Task: estimate the HSE06-D3(BJ)//r2SCAN+rVV10 result for the etch step (*O)3SiF + CH3F(g) → (*O)2SiF2 + *OCH3 (CH3F breaking the Si-O back bond) on amorphous SiO2 with a surface OH density of 4.1 nm⁻² (fourfold-coordinated Si, initially 1.58 Å from F and 1.60/1.61/1.63 Å from its O neighbors, 1.63 Å bond dissociates, 1.45 nm² simulation cell) (remark: not checked against measurements; one patch of a glass that a learned potential made; one site of one small amorphous model; the reference surface relaxed to a lower form; the surface is metastable, as it has a lower form).
Answer: E_ads of the reactant (negative if bound) -0.36 eV and product energy minus the sum of the isolated reactant energies -1.44 eV

Q: What does r2SCAN+rVV10 give for the reaction GeH4(g) → GeH3* + H* (dissociative adsorption) at the two atoms of one dimer (bare Si and bare Si) on clean Si0.5Ge0.5(001)-2×1, strained to the lattice of Si (−2.0%) (2.36 nm² cell) (remark: not checked against measurements; one random arrangement of the alloy)?
A: The reactant adsorption energy (negative if bound) is -0.56 eV and the reaction energy with the separated reactants as the zero of energy, to the product is -2.32 eV.

Task: estimate the rev-vdW-DF2//r2SCAN+rVV10 result for the etch step (*Si)2(*SiH)SiH + HCl(g) → (*Si)2SiHCl + *SiH2 (HCl breaking the Si-Si dimer bond; doped with P; P in place of a subsurface Si, two bonds from the site) on Si(100)-(2×1):H with one H per dimer atom (A_cell = 1.18 nm²) (remark: not checked against measurements; a state is metallic, and so sensitive to the k-mesh).
Answer: E_ads of the reactant (negative if bound) -0.15 eV

Q: What does r2SCAN+rVV10 give for the reaction Ga(CH3)3(g) + H* → Ga(CH3)2* + CH4(g) (exchange with a surface group; the molecule's C atom bonds to the surface group's H atom, and the rest of the molecule stays on the surface) at a surface P atom on InP(001)-2×2:H (each dimer carrying one hydrogen atom, supercell area 1.39 nm²) (remark: not checked against measurements)?
A: The reactant adsorption energy (negative if bound) is -0.96 eV, the energy of the separated products relative to the separated reactants is -1.07 eV, the product-complex energy relative to the separated reactants (products adsorbed, not yet desorbed) is -1.27 eV and the E_des (product) is 0.20 eV.

Task: estimate the rev-vdW-DF2//r2SCAN+rVV10 result for the reaction H(g) + Cl* → HCl(g) (abstraction by a radical) at a surface Si atom on otherwise H-covered 4H-SiC(11-20) (a neighbouring C bears H, 1.07 nm² cell) (remark: not checked against measurements).
Answer: reactant adsorption energy (negative if bound) -0.08 eV, energy of the separated products relative to the separated reactants 0.08 eV, product-complex energy relative to the separated reactants (products adsorbed, not yet desorbed) -0.08 eV and E_des (product) 0.16 eV

Q: What does rev-vdW-DF2//r2SCAN+rVV10 give for the reaction O-H* + SiMe3(NMe2) → O-SiMe3* + HNMe2 (first ligand exchange) on mixed OH- and H-terminated Ge(100)-(2×1), one of each on every dimer, OH all on one side of the dimer row (in-plane supercell area 1.28 nm²) (remark: not checked against measurements)?
A: The reactant adsorption energy (negative if bound) is -0.82 eV, the energy of the separated products relative to the separated reactants is -0.86 eV, the product-complex energy relative to the separated reactants (products adsorbed, not yet desorbed) is -1.16 eV and the E_des (product) is 0.30 eV.

Task: estimate the RPBE//r2SCAN+rVV10 result for the ligand transfer F* + Hhfac → hfac* + HF, which hands hfac to a top Ga atom (originally bonded to 3 F and 2 O) on fluorinated β-Ga2O3(010), with 11.6 F per nm² (1.37 nm² cell) (remark: not checked against measurements; the surface is metastable, as it has a lower form).
Answer: reactant adsorption energy before reaction (negative means binding) -0.03 eV, ΔE (separated reactants → separated products) 0.51 eV, final-state energy before desorption, relative to the separated reactants 0.47 eV, reaction energy of the product desorption step 0.04 eV and energy of reaction from isolated reactants to desorbed products, with the surface in its most stable structure found 0.51 eV

Q: What does HSE06-D3(BJ)//r2SCAN+rVV10 give for the ligand transfer F* + SiCl3(CH3) → Cl* + SiFCl2(CH3), which hands Cl to a top Al atom (originally bonded to 3 O and 3 F) on F-terminated α-Al2O3(0001) (15.3 F/nm²) (1.37 nm² slab cell) (remark: not checked against measurements)?
A: The reactant adsorption energy before reaction (negative means binding) is -0.45 eV and the energy of reaction from isolated reactants to desorbed products, with the surface in its most stable structure found is 0.53 eV.

Q: What does rev-vdW-DF2//r2SCAN+rVV10 give for the etch step (*N)2(*NH)SiF + HF(g) → (*N)2SiF2···*NH2 (HF adding across the Si-N back bond (to *NH)) on β-Si3N4(0001) with OH and NH coverages of 6.0 and 6.0 nm⁻² (A_cell = 1.50 nm²) (remark: not checked against measurements; the surface is metastable, as it has a lower form)?
A: The E_ads of the reactant (negative if bound) is -0.38 eV and the product energy minus the sum of the isolated reactant energies is 0.31 eV.

Q: What does RPBE//r2SCAN+rVV10 give for the reaction O-In(NMe2)2* + H2O → O-In(NMe2)(OH)* + HNMe2 (co-reactant's ligand exchange; following O-H* + In(NMe2)3 → O-In(NMe2)2* + HNMe2; the grafted In is bonded to one O and one OH of the surface) on amorphous InGaZnO4 with 6.9 OH/nm² (in-plane supercell area 1.16 nm²) (remark: not checked against measurements; one patch of a glass that a learned potential made)?
A: The reactant adsorption energy (negative if bound) is -0.28 eV, the energy of the separated products relative to the separated reactants is -0.34 eV, the energy of reaction from isolated reactants to isolated products, at the best site identified is -0.63 eV, the product-complex energy relative to the separated reactants (products adsorbed, not yet desorbed) is -1.01 eV and the E_des (product) is 0.67 eV.

Q: What does rev-vdW-DF2//r2SCAN+rVV10 give for the reaction O-Hf(NMe2)3* + O3 → O-Hf(NMe2)2(NMeCH2-OOOH)* (oxidant's insertion; following O-H* + Hf(NMe2)4 → O-Hf(NMe2)3* + HNMe2; the grafted Hf is bonded to two O of the surface) on hydroxylated monoclinic HfO2(-111), with 2.3 terminal OH and 2.3 bridging OH per nm² (1.31 nm² cell) (remark: not checked against measurements; an electron probably moves on adsorption; its electronic state is in doubt; the surface has already gained unpaired spins)?
A: The reactant adsorption energy (negative if bound) is -1.37 eV.

Task: estimate the HSE06-D3(BJ)//r2SCAN+rVV10 result for the etch step *AlF + HF(g) → *AlF-F + H (on 1 N) (HF splitting its H-F bond) on AlN(10-10) surface with one terminal Al-F bond per top-layer Al and one terminal N-H bond per top-layer N (A_cell = 0.93 nm²) (remark: not checked against measurements).
Answer: E_ads of the reactant (negative if bound) -0.48 eV and product energy minus the sum of the isolated reactant energies 0.22 eV

Task: estimate the r2SCAN+rVV10 result for the reaction Pt(MeCp)Me3 → C9H15Pt* + H* (dissociative adsorption) on clean Ir(111) (in-plane supercell area 1.02 nm²) (remark: not checked against measurements).
Answer: reactant adsorption energy (negative if bound) -1.34 eV, reaction energy with the separated reactants as the zero of energy, to the product -1.84 eV and E_rxn at the most stable site found (product vs. separated reactants) -1.89 eV

Task: estimate the RPBE//r2SCAN+rVV10 result for the reaction CH4(g) → CH3* + H* (dissociative adsorption; CH3 goes to the Ga rest atom and H to the Ga adatom) at an adatom and the nearest rest atom (bare Ga and bare Ga) on clean GaN(0001)-(2×2) with Ga adatoms (in-plane supercell area 1.05 nm²) (remark: not checked against measurements).
Answer: reactant adsorption energy (negative if bound) 0.30 eV and reaction energy with the separated reactants as the zero of energy, to the product -0.14 eV

Q: What does r2SCAN+rVV10 give for the ligand transfer F* + Si(CH3)4 → CH3* + SiF(CH3)3, which hands CH3 to a top Al atom (originally bonded to 5 F) on alpha-AlF3(11-20) (1.39 nm² slab cell) (remark: not checked against measurements)?
A: The reactant adsorption energy before reaction (negative means binding) is -0.68 eV, the ΔE (separated reactants → separated products) is 0.18 eV, the final-state energy before desorption, relative to the separated reactants is -0.68 eV and the reaction energy of the product desorption step is 0.86 eV.

Task: estimate the RPBE//r2SCAN+rVV10 result for the reaction Mg(C5H5)2(g) → MgC5H5* + C5H5* (dissociative adsorption; MgC5H5 goes to the Ga atom and C5H5 to the P atom) at two top atoms that surface each other across a trough (bare Ga and bare P) on clean GaP (110) (in-plane supercell area 1.25 nm²) (remark: not checked against measurements).
Answer: reactant adsorption energy (negative if bound) 0.28 eV and reaction energy with the separated reactants as the zero of energy, to the product 1.60 eV